Simulation summary

Calculations on AcS2 (P2_1/c) with HSE06 yield a theoretical band gap of 1.72 eV. With HSE06, we obtain for Te3V2 (P-1) a theoretical band gap of 0.00 eV.